Computed values

1. GaSc2Y2N5 (space group R-3m), point defect Pb_Sc, 1 in 6: LDA theoretical width of the largest electronic gap close to E_F 0.313 eV, theoretical energy of the lowest unoccupied state relative to the highest occupied state 0.000 eV
2. Zn2CdS3 (space group Cm), point defect Ag_Cd (site 2 of 2), 1 in 6: HSE06 (remark: doubtful) total magnetization of the cell 0.998 μB
3. Ni2Sc3Mg (space group P4/mmm), (110) face, 6.7 Å film: r2SCAN+rVV10 E_surf 1.41 J m-2
4. BiSrK (space group P6_3/mmc), (10-10) face, 20.4 Å film: GAM theoretical band gap 0.00 eV
5. chalcopyrite silver thioaluminate, point defect Na_Al, 6.25% Na: r2SCAN lattice parameter along the a axis 5.733 Å, c-axis lattice parameter 10.45 Å, average bond length at the dopant site (4 nearest neighbors) 2.591 Å, relative change in mean atomic volume 1.073 %
6. RaN2 (space group C2/c), (010) surface, 6.7 Å film: r2SCAN mean density of states in a window of roughly ±0.2 eV centred on E_F 0.655 states/eV per atom
7. rhombohedral lanthanum gallium oxide, point defect Sr_La, 1 in 8: r2SCAN ΔE_sub 3.88 eV
8. Ag4SiGeS6 (space group P2_1): r2SCAN volume 21.8 Å³ per atom
9. VMo3S6Se2 (space group Pm), neutral point defect Vac_Se (next to 1 Mo and 2 V), 24-atom cell: PBEsol+DMFT largest long-lived d-shell local moment in the paramagnetic state 0.262 μB, maximum equal-time d-shell moment 1.825 μB
10. SnIrSe (space group P2_1/c): PBEsol direction-averaged hole mass m_h (harmonic mean) 0.321 mₑ, Voigt–Reuss–Hill shear modulus 76.92 GPa, aggregate Young's modulus Y (VRH) 193.9 GPa, Poisson's ratio (Hill) 0.260, polycrystalline P-wave velocity 4.693 km s⁻¹
11. BiIO4 (space group Pca2_1), point defect P_O (site 2 of 4), 1 in 16: OFR2 theoretical width of the largest electronic gap close to E_F 0.813 eV, theoretical energy of the lowest unoccupied state relative to the highest occupied state 0.307 eV [measured: undoped BiIO4 (orthorhombic, Pca21): optical gap = 3.13 eV (powder, indirect, Tauc plot, UV-vis diffuse reflectance)]
12. ordered NaBr0.2I0.8 (space group I4/mmm), (110) face, 12.7 Å film: optPBE-vdW EA 2.49 eV